Computed values

* zinc-blende InSb [F-43m], Bi on In's site: HSE06 d_min(Bi–Sb), q = 0 2.96 Å, displacement of Bi from the lattice site in charge state 0 0.20 Å